r2SCAN predicts that an In atom (bonded to 5 O; to 6 O without the defect; 3.13 Å from the defect) at interstitial H (charge +1; as a hydroxyl; nearest metals Zn at 2.5 Å, In at 2.7 Å, Zn at 2.7 Å, In at 2.8 Å and Zn at 2.8 Å) in amorphous indium gallium zinc oxide with an atomic ratio of In:Ga:Zn = 3:1:1 (remark: not checked against measurements; a learned potential made the glass; without the cell's charged background, about 0.2 eV higher per unit of positive charge; with the core hole its sign may differ) has an In 1s XPS binding energy shift (initial-state approximation) referenced to the mean of all In sites in the defect-free film of 0.13 eV and a ΔE_B(In 1s, initial state) with respect to the same site in the defect-free cell of -0.09 eV. r2SCAN on HSE06 geometries gives a Mg substitutional on Si complexed with a P substitutional on Si in low quartz (SiO2) (charge 0, spin 1/2, about C1 symmetry, nucleus: O with 2 Si at 1.60 to 1.62 Å, 2.57 Å from the atom with the most spin) (remark: HSE06, which gave the structure, may spread the hole too far; in a test radical the isotropic part was over 25% off the all-electron value) a Fermi contact hyperfine coupling a_iso of ¹⁷O of -4.87 MHz and an electron–nuclear dipolar coupling constant T for ¹⁷O (A∥ = A_iso + 2T) of -10.6 MHz. transition-state theory on rev-vdW-DF2//r2SCAN+rVV10 gives the reaction C5H7O2* + H2 → Hacac + H* at a full inhibitor layer of acetylacetone (enol) (bound by Hacac + OH* → C5H7O2* + H2O; 2.0 per nm²) on a-TiO2 (4.1 OH/nm²) (A = 1.46 nm², P = 10 Pa) (remark: r2SCAN+rVV10 missed its lab check on layers' densities and losses; one patch of a glass that a learned potential made; the loss may only thin the layer) a log10 of the net rate per site in s⁻¹ at 150 °C, ignoring competing reactions of -17.0, a log10 of the net rate per site in s⁻¹ at 250 °C, ignoring competing reactions of -12.3, a log10 of the net rate per site in s⁻¹ at 350 °C, ignoring competing reactions of -9.6 and a log10 of the net rate per site in s⁻¹ at 450 °C, ignoring competing reactions of -7.7. HSE06-D3(BJ) on r2SCAN+rVV10 geometries predicts that a single C atom on a freestanding 1H-WS2 monolayer with one S vacancy in the top surface (TS geometry for crossing the membrane) (remark: bonds of the sheet break open) has a calculated band gap at Γ for a periodic sheet of 80 atoms of 1.14 eV.